DFT results

1. orthorhombic Rh2 Si1 (space group Pnma), orientation-averaged, single crystal, diffuse surface scattering (p = 0): r²SCAN with spin–orbit coupling + a Boltzmann size-effect model (remark: not checked against measurements; its bulk resistivity comes from a calculation that missed its lab check) 295 K resistivity of a square nanowire, 5 nm × 5 nm cross-section 93.4 μΩ·cm, 295 K resistivity of a square nanowire, 10 nm × 10 nm cross-section 77.5 μΩ·cm, 295 K resistivity of a square nanowire, 20 nm × 20 nm cross-section 69.8 μΩ·cm, 295 K resistivity of a square nanowire, 50 nm × 50 nm cross-section 65.4 μΩ·cm
2. substitutional P at a site 4.6 Å below the Pt(111) surface: RPBE on rescaled rev-vdW-DF2 geometries (remark: the same calculation in rev-vdW-DF2 missed its lab check on pure metals) E_subst for P replacing Pt, with μ(P) = E(PH3, gas) − (3/2)E(H2, gas) and μ(Pt) = E(solid Pt) per atom -0.04 eV
3. gas-phase dissociative electron attachment e⁻ + SnH2(NMe2)2 → SnH(NMe2)2 + H⁻: B2GP-PLYP-D3(BJ)//ωB97X-D3(BJ) (remark: not checked against measurements) thermodynamic energy threshold E_thr at 0 K 2.35 eV
4. RuAl (CsCl structure) Σ3 (111)[1-10] STGB containing interstitial C, GB solute coverage = 6.49 atoms nm⁻²: LAK + Landauer transport (remark: the same calculation in r2SCAN missed its lab check on pure metals' clean boundaries; the solute hardly binds there; the solute's site lies off the boundary plane; the solute changed the boundary's structure; may not be converged) solute-induced increase in specific grain boundary resistance 0.65 fΩ m², resistance-area product 2.17 fΩ m², mean reflection coefficient for electrons 75.1 %, ballistic Landauer conductance per unit area 0.3454 ×10¹⁵ S/m²
5. O vacancy near the amorphous Al2O3/amorphous InGa3Zn2O8 interface, layer: amorphous InGa3Zn2O8, distance from interface 1: 2.6 Å, bonded atoms: 1 Ga + 2 Zn, Fermi level: VBM of a-InGa3Zn2O8, reference: O2 molecules: HISS (remark: one site in one model; not checked against measurements) E_f (q = +1) 1.16 eV, E_f (q = 0) 3.78 eV
6. wurtzite gallium mononitride, interstitial Sn (Sn_i) diffusion, path: the lowest for long-range travel within one plane, charge +2: r²SCAN (remark: not checked against measurements) barrier height for migration 1.28 eV
7. In-Ga-Zn oxide (amorphous, 1:1:2 metal atomic ratio), In atom (bonded to 4 O; to 5 O without the defect; 2.82 Å from the defect) at an O vacancy (charge +2; the missing O was bonded to 3 In and 1 Zn; nearest metals In at 2.1 Å, In at 2.2 Å, Zn at 2.4 Å, In at 2.8 Å and Zn at 3.5 Å): r²SCAN (remark: not checked against measurements; a learned potential made the glass; includes a lasting rearrangement of the glass; without the cell's charged background, about 0.2 eV higher per unit of positive charge; with the core hole its sign may differ) initial-state In 1s core-level shift (CLS) from the mean In binding energy in the defect-free film 0.76 eV, initial-state In 1s core-level binding energy shift relative to the same atom in the defect-free structure 0.36 eV
8. beta-gallium sesquioxide (space group C2/m), Te substituting for O (TeO), at the O site with 4 Ga neighbors (average distance 2.01 Å), spin moment 0 μB in the +6 charge state and 1 μB in the +5 charge state, with the +5 charge state in a metastable structure: r²SCAN (remark: it has rearranged away from the named sites; the same atoms are lower as another defect; one charge is never the lowest (negative U); an unsure charge correction) mass-weighted structural difference ΔQ = (Σ mi ΔR_i²)^½ between charge states +6 and +5 4.49 amu^½ Å, max. atomic displacement, +6/+5 0.59 Å
9. gas-phase DEA channel GeH2(thf) + e⁻ → GeH2⁻ + THF, thf: tetrahydrofuran: r²SCAN-D4//ωB97X-D3(BJ) (remark: not checked against measurements) thermodynamic energy threshold E_thr at 0 K -0.46 eV
10. loss of one O atom from adsorbed MoO3 to the Mo(110) surface, leaving MoO2* and O*: optB88-vdW//rev-vdW-DF2 (remark: this method puts whole depositions too far uphill) energy of reaction with all species adsorbed separately -0.78 eV
11. low-density amorphous InGaZnO4 (5.53 g/cm³), O atom (bonded to 3 In and 1 Zn; 3.54 Å from the defect) at interstitial H (charge -1; as a hydroxyl; nearest metals Zn at 2.4 Å, Zn at 2.5 Å, Zn at 2.6 Å, In at 3.3 Å and Ga at 3.4 Å): r²SCAN (remark: such values missed their lab check; a learned potential made the glass; it may ionize in a larger cell; metals trap two of the electrons, and in HSE06 such forms are almost never as stable as charge +1; includes a lasting rearrangement of the glass) electric quadrupole coupling constant C_Q of the O-17 nucleus 2.87 MHz, EFG asymmetry parameter η 0.66
12. Ru(0001) surface with a monolayer of hydrogen adsorbed at fcc hollow sites, surface Ru atom (bonded to 2 H and 9 Ru, and to C of the adsorbate; 0.1 Å above the adsorbate-free surface's top heavy atom) beside reacted 3-hexyne (turned into C6H11 (with H from the slab, on H and Ru)), θ = 0.99 nm⁻²: PBEsol ΔSCF on r²SCAN+rVV10 geometries (remark: its lab check passed, but had no case like this; other products may be lower) Ru 3d5/2 binding energy (referenced to the Fermi level, calibrated to one measured line) 279.82 eV, Ru 3d5/2 binding energy shift relative to the substrate peak -0.17 eV
13. amorphous GaZnO_x (Ga/Zn = 1/2), O atom (bonded to 2 Ga and 2 Zn at 1.88 to 2.09 Å), undefected host, quenched structure no. 2: r²SCAN (remark: such values missed their lab check; a learned potential made the glass) electric quadrupole coupling constant C_Q of the O-17 nucleus -1.78 MHz, EFG asymmetry parameter η 0.67
14. gaseous [Cu(OMe)]2: PBE0-D3(BJ) minimum Cu-O distance from the central atom to a ligand 1.758 Å, longest Cu–O distance from central atom to ligand 1.878 Å, intrinsic atomic orbital charge on the central Cu 0.60 e, central-atom Cu charge from Bader charge analysis 0.56 e, through-space distance between the two central atoms 2.391 Å
15. diamond cubic elemental silicon, H–C defect pair (H_i–C_Si), spin magnetic moments of 1 and 0 μB in charge states 0 and -1, respectively: HISS + one-dimensional multiphonon theory with HSE06 coupling (remark: such values missed their lab check badly, and real capture can be far faster) electron capture cross section by direct multiphonon emission at 300 K for the defect in charge state 0 8.3e-15 cm²
16. SiMe3(NHSiMe3) adsorbed on bare AlN(10-10), molecular adsorption, coverage 0.59 nm⁻²: r²SCAN+rVV10 (remark: at best metastable, as a reacted form is lower in r2SCAN+rVV10) min. d(N–Al), adsorbate N to surface Al 2.09 Å, shortest H-bond length, N-H···N, measured from the adsorbate's H to the acceptor N 2.01 Å, largest change in Si-N bond length on adsorption 0.085 Å, largest change in N-H bond length on adsorption 0.045 Å, largest change in C-H bond length on adsorption 0.018 Å
17. a-HfO2 with OH coverage of 6.7 nm⁻², C atom (bonded to 2 H, N and C; one of 2 alike) of intact adsorbed trimethyl(pyrrolidino)silane, θ = 0.84 nm⁻²: r²SCAN+rVV10 (remark: one small patch, and a learned potential made the glass) minimum bond distance r_min(C–H) 1.08 Å, longest C-H bond distance 1.09 Å, bond distance R(C–N) 1.49 Å, internuclear distance of the carbon-carbon bond 1.53 Å, height above the topmost non-hydrogen atom of the adsorbate-free surface -0.6 Å
18. aqueous [Ni(C5H10NO2S)(H2O)3]⁺, octahedral, triplet, ligand bound by 1 amine N, 1 carboxyl O and 1 thioether S; ligand, in any protonation state: L-methioninate: ωB97M-V/SMD//B3LYP-D4 with no outer waters partial charge on Ni from IAO population analysis 1.31 e, intrinsic atomic orbital charge on the L-methioninate ligand -0.56 e, average IAO charge per water ligand 0.09 e, q_IAO(most positive H) 0.433 e, Ni spin population 1.72
19. wurtzite GaN with Mg on 16.7% of the cation sites and Ti on 16.7% of the cation sites, stress-free, one quasi-random Ga32Mg8Ti8N48 cell, single domain: HSE (remark: not checked against measurements) piezoelectric coefficient e33 1.08 C/m², piezoelectric coefficient e31 -0.40 C/m², piezoelectric coefficient e15 -0.21 C/m², e31,f -0.80 C/m²
20. an isolated pair of neutral Nb and Sn atoms, lowest electronic state found, the interaction energy over the bare nuclei's repulsion: scalar-relativistic r²SCAN (remark: not checked against measurements) screening function of the repulsive pair potential at 0.35 Å 0.0968, screening function of the repulsive pair potential at 0.4 Å 0.0759, screening function of the repulsive pair potential at 0.45 Å 0.0609, screening function of the repulsive pair potential at 0.5 Å 0.0501, screening function of the repulsive pair potential at 0.6 Å 0.0347, screening function of the repulsive pair potential at 0.7 Å 0.0238
21. Mg in place of Al paired with O in place of N at the 180° domain wall on (10-10) in wurtzite AlN, the zigzag inversion boundary IDB*, charge 0, defect at (0.333, 0.667, 0) and (0.333, 0.667, -0.5) of the non-polar parent's cell, one defect per 93 Å² of wall, wall moving held flat: PBEsol on r²SCAN+rVV10 geometries (remark: not checked against measurements) Ea for the wall step through the defect, easier direction 2.817 eV, harder-direction activation barrier for a domain-wall step across the defect 2.963 eV, overall migration barrier of the domain wall past the defect in the easier direction 3.023 eV, overall energy barrier for the domain wall to pass the defect, harder direction 3.430 eV, Eb of the pristine domain wall (same wall area) 2.868 eV
22. molybdenum interstitial in amorphous GeO2, charge +2, Fermi level at the gap centre, ⟨lowest-energy site⟩ averaged over the simulation cells: HSE06 on r²SCAN geometries (remark: not checked against measurements; a learned potential made the glass) incorporation energy relative to an isolated Mo atom -5.92 eV
23. hydroxylated m-ZrO2(-111), bridging OH coverage 4.5 nm⁻², reaction Ru(tmm)(CO)3 → RuC7H6O3* (in which its C bonds to the surface's O; Ru(tmm)(CO)3 = tricarbonyl(trimethylenemethane)ruthenium), 1.33 nm² supercell, gas pressure 10 Pa: transition-state theory on optB88-vdW//r²SCAN+rVV10 (remark: r2SCAN+rVV10 missed its lab check on sticking probabilities; with estimated vibrations) lg(k/s⁻¹) for the reaction starting from the adsorbed state, 250 °C 5.0
24. film of Hf0.5Zr0.5O2 on SiO2-covered Si(001), O atom (bonded to 1 Si at 1.60 Å and 2 Hf at 2.21 to 2.35 Å; 0.2 Å into the amorphous Hf0.5Zr0.5O2 from the SiO2/Hf0.5Zr0.5O2 interface nearest the channel's upper face) in a stack: PBEsol ΔSCF on HSE06 geometries (remark: atoms' shifts narrowly missed their lab check; one small model of the interface; a final state kept from drawing electrons into an empty level; includes this model's interface dipole) O 1s core-level shift (CLS) from the average BE inside the amorphous SiO2 covering the channel's upper face -0.89 eV, initial-state part of ΔEB(O 1s) w.r.t. the mean EB of interior sites in the amorphous SiO2 atop the channel -0.25 eV, screening contribution to the O 1s binding-energy shift, referenced to the average inside the amorphous SiO2 on top of the channel -0.64 eV
25. the gas-phase reaction GeMe3(iBu) → GeHMe3 + Me2C=CH2: transition-state theory on ωB97M(2)//PBE0-D3(BJ) (remark: not checked against measurements) log10 of the HPL rate constant k∞ in s⁻¹ at 200 °C -27.3, log10 of the HPL rate constant k∞ in s⁻¹ at 300 °C -20.2, log10 of the HPL rate constant k∞ in s⁻¹ at 400 °C -15.2
26. gas-phase ion-pair formation e⁻ + Ta(NtBu)H → TaH⁻ + NtBu⁺ (rearranged) + e⁻: B2GP-PLYP-D3(BJ)//ωB97X-D3(BJ) (remark: not checked against measurements; a ground state's spin is unsure; lacks the spin-orbit correction) thermodynamic energy threshold E_thr at 0 K 11.74 eV
27. vacuum-separated Hf0.5Zr0.5O2 (101) slab containing 8 cation planes and constructed from the non-centrosymmetric orthorhombic structure (space group Pca2_1), c as the polar axis, Hf and Zr alternating plane by plane, 2 O removed from each face of the 37 Å² slab cell with 2 F added for each one: r²SCAN+rVV10 (remark: not checked against measurements; it may have no barrier to the lower form; only metastable) mean cation–anion bond length in cation layer 7 (numbered from the positively polarized face) 2.148 Å, mean cation–anion bond length in cation layer 8 (numbered from the positively polarized face) 2.023 Å
28. clean NiAl(110) surface, surface Al atom (bonded to 6 Ni and 3 Al, and to S of the adsorbate; 0.1 Å above the adsorbate-free surface's top heavy atom) beside intact adsorbed COS, θ = 1.08 nm⁻²: r²SCAN ΔSCF on r²SCAN+rVV10 geometries (remark: its lab check passed, but had no case like this; at best metastable, as a reacted form is lower) Al 2p3/2 binding energy shift relative to the substrate peak 0.25 eV, initial-state term of ΔEB(Al 2p3/2) relative to the substrate line 0.36 eV, ΔBE_final(Al 2p3/2) vs. substrate peak -0.11 eV
29. O3 adsorbed on α-cristobalite SiO2(101) with 4.9 Si-CH3 per nm², coverage 0.61 per nm², intact: r²SCAN+rVV10 (remark: at best metastable, as a reacted form is lower in r2SCAN+rVV10) total Bader charge summed over the adsorbate atoms, net of nuclear charge -0.04 e, VL shift upon adsorption -0.04 eV
30. CO⁺ formation from gaseous CO2⁺ by neutral loss of O: ωB97M-V//ωB97X-D3(BJ) (remark: not checked against measurements) ΔE of dissociation at 0 K 5.97 eV
31. the reaction Al(CH3)2Cl* + TiF4* → Al(CH3)2ClF* + TiF3* on Al-terminated γ-TiAl(110): harmonic transition-state theory on optB88-vdW//rev-vdW-DF2 (remark: the same calculation in rev-vdW-DF2 missed its lab check on barriers; a much lower path may exist) lg(kf/s⁻¹) at 200 °C, site-normalised, unit coverages -2.4, lg(kf/s⁻¹) at 300 °C, site-normalised, unit coverages 0.6, lg(kf/s⁻¹) at 400 °C, site-normalised, unit coverages 2.6, log₁₀(k_−1/s⁻¹), reverse step, per site with θ = 1 for each reacting adsorbate, T = 300 °C 2.2
32. InP (space group F-43m), Ca on In's site at the coherent twin boundary on (111), a rotation twin, charge -1, relative to its site in the bulk on the polar fault's lower-energy side: HSE06 on r²SCAN geometries (VASP) (remark: not checked against measurements; uncertain by about 0.005 eV from the potential step across the fault) relative defect energy ΔE at a hexagonal (h) site 1.3 Å from the fault mid-plane towards the anion-polar face -0.032 eV, E_seg (cubic stacking, 2.1 Å from the fault midplane toward the cation face) -0.028 eV